Calculated properties

clean (100) surface of TiN, reaction RuCpEt(CO)2 → Ru(C5H5)Et(CO)* + CO* (RuCpEt(CO)2 = dicarbonyl(cyclopentadienyl)(ethyl)ruthenium) at a full inhibitor layer of bis(dimethylamino)dimethylsilane (bound by SiMe2(NMe2)2 → SiC4H12N* + C2H6N*; 1.1 per nm²), 1.78 nm² slab cell, gas phase at 10 Pa by transition-state theory on rev-vdW-DF2//r2SCAN+rVV10 (remark: not checked against measurements; from a constrained structure, not a true saddle; its electronic state is in doubt; the product can fall back, so it assumes a further step that takes 1 s; with estimated vibrations) => common logarithm of the net per-site reaction rate in s⁻¹ at 150 °C, competition from other reactions ignored -23.7, common logarithm of the net per-site reaction rate in s⁻¹ at 250 °C, competition from other reactions ignored -22.3, common logarithm of the net per-site reaction rate in s⁻¹ at 350 °C, competition from other reactions ignored -21.3
a-Si3N4 with 4.3 NH2/nm² and 4.3 NH/nm², reaction [C6H5O]* + MoCl5 → Cl* + [C6H5O]MoCl4 at a full inhibitor layer of phenol (bound by phenol → C6H5O* + H*; 1.7 per nm²), 1.16 nm² slab cell, gas phase at 10 Pa by transition-state theory on r2SCAN+rVV10 (remark: not checked against measurements; from a constrained structure, not a true saddle; its edge-sharing tetrahedra may be unusually reactive; one patch of a glass that a learned potential made; the slab has a lower form; with estimated vibrations) => common logarithm of the net per-site reaction rate in s⁻¹ at 250 °C, competition from other reactions ignored -7.0, common logarithm of the net per-site reaction rate in s⁻¹ at 400 °C, competition from other reactions ignored -5.7, common logarithm of the net per-site reaction rate in s⁻¹ at 550 °C, competition from other reactions ignored -5.0